{"formula": "gas-phase reaction LaCl3(NH2Me) → LaCl3 + MeNH2", "xc": "a collision-limit estimate on ωB97M(2)//PBE0-D3(BJ)", "remark": "not checked against measurements", "log10 of an upper bound on the high-pressure rate constant in s⁻¹ (200 °C)": 3.5, "log10 of an upper bound on the high-pressure rate constant in s⁻¹ (300 °C)": 6.1, "log10 of an upper bound on the high-pressure rate constant in s⁻¹ (400 °C)": 7.9}
{"formula": "the reaction SiF3N(CH3)2* → SiF2N(CH3)2* + F* on Mo/Si-terminated tetragonal MoSi2(110)", "xc": "RPBE//rev-vdW-DF2", "remark": "not checked against measurements", "reaction energy (each species adsorbed separately) [eV]": -0.40}
{"formula": "atomic O adsorbed on fluorinated bixbyite In2O3(111), with 3.4 bridging F per nm²", "case": "adsorbate density 0.56 nm^-2", "xc": "HSE06-D3//r2SCAN+rVV10", "remark": "not checked against measurements; a bond of the surface opens", "adsorption energy (negative if bound) [eV]": -1.91, "adsorption energy (against half a free O2 molecule) [eV]": 0.80}
{"formula": "amorphous Si3N4 with 4.3 NH2 and 4.3 NH per nm²", "case": "reaction N-H* + HfCp2Me2 → N-Hf(C5H5)Me2* + CpH (HfCp2Me2 = bis(cyclopentadienyl)dimethylhafnium), 1.16 nm² cell", "xc": "r2SCAN+rVV10", "remark": "this method missed its lab check on barriers; an approximate top, which may be no true saddle; its edge-sharing tetrahedra may be unusually reactive; one patch of a glass that a learned potential made; the slab has a lower form", "activation barrier (from the adsorbed state) [eV]": 2.06, "transition-state energy (relative to the separated reactants) [eV]": 1.20}
{"formula": "InGaZnO4 quenched into the amorphous state at 270 K ps⁻¹", "case": "O atom (bonded to 1 In and 3 Zn; 2.89 Å from the defect) at interstitial H (charge -1; as a hydroxyl; nearest metals Ga at 2.4 Å, In at 2.5 Å, Zn at 2.6 Å, In at 2.7 Å and Zn at 2.7 Å)", "xc": "r2SCAN", "remark": "not checked against measurements; a learned potential made the glass; it may ionize in a larger cell; metals trap two of the electrons, and in HSE06 such forms are almost never as stable as charge +1; includes a lasting rearrangement of the glass; without the cell's charged background, about 0.2 eV higher per unit of positive charge; with the core hole its sign may differ", "initial-state O 1s binding-energy shift (relative to its element's mean in the defect-free film) [eV]": -0.08, "initial-state O 1s binding-energy shift (relative to the same atom without the defect) [eV]": 0.41}
{"formula": "aqueous cleavage of the Si-H bond of Si(OSiH3)3-H (a cluster model of silicon's native oxide) by water (helped by ethylenediamine)", "case": "with 3 extra explicit water molecules and 1 M etchant, via an associative route", "xc": "PBE0-D3(BJ)/SMD//B3LYP-D4", "remark": "this method missed its lab check", "Gibbs energy of the reactant complex relative to the separated reactants (25 °C) [kJ/mol]": 28.9, "Gibbs energy of the first transition state relative to the separated reactants (Si-O forms and H transfer, 25 °C) [kJ/mol]": 51.4, "Gibbs energy of the intermediate relative to the separated reactants (adduct, 25 °C) [kJ/mol]": 30.1, "Gibbs energy of the second transition state relative to the separated reactants (Si-H breaks and 2 H transfers, 25 °C) [kJ/mol]": 57.9, "Gibbs energy of the product complex relative to the separated reactants (25 °C) [kJ/mol]": -71.7}
{"formula": "solid Cu(C13H25N2)(C8H18Si2) (C13H25N2 has SMILES CC(=CC(C)=NCC(C)C)[N-]CC(C)C, C8H18Si2 has SMILES C[Si](C)(C)C#C[Si](C)(C)C)", "case": "2 formula units per primitive cell of the P-1 molecular crystal", "xc": "r2SCAN-D4//rev-vdW-DF2", "remark": "the same calculation in rev-vdW-DF2 missed its lab check on differences between like compounds; melting and decomposition are ignored; this method overstates metal-organics' vapor pressures, on average over tenfold; a very soft mode may overstate the entropy and pressure", "log10 of the vapor pressure in Pa (25 °C)": -2.6, "log10 of the vapor pressure in Pa (100 °C)": 1.8, "log10 of the vapor pressure in Pa (150 °C)": 3.8, "log10 of the vapor pressure in Pa (200 °C)": 5.4, "sublimation temperature at a vapor pressure of 1 Torr [K]": 380}
{"formula": "gas-phase ion-pair formation e⁻ + CH2=CMeCOOMe → CH3C(CH2)C(O)OCH2⁺ + H⁻ + e⁻", "case": "parent molecule: methyl methacrylate", "xc": "r2SCAN-D4//ωB97X-D3(BJ)", "remark": "not checked against measurements", "thermochemical threshold energy at 0 K [eV]": 10.45}
{"formula": "[Zn(HO2)2(H2O)3](aq)", "case": "trigonal bipyramidal, singlet, ligand bound by 2 O, protonated at O ×2; ligand, in any protonation state: peroxide", "xc": "B3LYP-D4/C-PCM with no outer waters", "O-H bond length of the most positive H [Å]": 0.972, "zero-point energy [kJ/mol]": 279.9, "coordination number of Zn": 5}
{"formula": "2H-WS2", "case": "Cu replacing W (CuW), atoms exchanged with reservoirs of the pure elements", "xc": "HSE06", "remark": "a lower state may be missing; a hybrid suits this metal reservoir poorly; not checked against measurements", "formation energy with Fermi level at valence band top (charge -2) [eV]": 7.82}
{"formula": "gas-phase dissociative ionization e⁻ + 1-C6H12 → CH3CH2CHCH2CHCH2 + H⁺ + 2 e⁻", "case": "parent molecule: 1-hexene", "xc": "ωB97M-V//ωB97X-D3(BJ)", "thermochemical threshold energy at 0 K [eV]": 17.65}
{"formula": "clean (110) facet of Mo", "case": "triethylaluminium adsorbed on a full inhibitor layer of (dimethylamino)trimethylsilane (bound by SiMe3(NMe2) → SiC5H14N* + ½ H2; 2.0 per nm²), less one molecule per cell,, surface cell area 1.54 nm², p = 10 Pa", "xc": "transition-state theory on optB88-vdW//r2SCAN+rVV10", "remark": "not checked against measurements; with estimated vibrations", "log10 of the equilibrium fractional coverage by the intact molecule, ignoring reactions (250 °C)": 0.0}
{"formula": "CoSi2(111) (bare, Si-Co-Si termination)", "case": "surface Co atom (bonded to 7 Si, and to 2 C of the adsorbate; 0.4 Å below the adsorbate-free surface's top heavy atom; one of 3 alike) beside intact adsorbed benzene, 0.91 nm⁻² coverage", "xc": "r2SCAN ΔSCF on r2SCAN+rVV10 geometries", "remark": "its lab check passed, but had no case like this; its calibration, in a metal, may not carry over", "core-level Co 2p3/2 binding energy (from the Fermi level, calibrated to one measured line) [eV]": 778.66}
{"formula": "dissociative electron attachment to gas-phase IrOCl3 yielding IrOCl2⁻ + Cl", "xc": "PBE0-D3(BJ)//ωB97X-D3(BJ)", "remark": "not checked against measurements", "thermochemical threshold energy at 0 K [eV]": -0.65}
{"formula": "gas-phase reaction SnH2Cl2 → SnH2Cl + Cl", "xc": "ωB97M-V//PBE0-D3(BJ)", "bond dissociation enthalpy at 298 K [kJ/mol]": 381.6, "Gibbs energy of reaction at 298 K and 1 bar [kJ/mol]": 341, "Gibbs energy of reaction at 500 K and 1 bar [kJ/mol]": 312, "Gibbs energy of reaction at 700 K and 1 bar [kJ/mol]": 284}
{"formula": "an extra Zn atom in fluorosilicate glass (SiOF) with 7% F", "case": "Fermi level at mid-gap", "xc": "r2SCAN+rVV10 on r2SCAN geometries", "remark": "not checked against measurements; the glass is a bond-switching model; no lower charge was tried", "most stable charge state [e]": 0.00}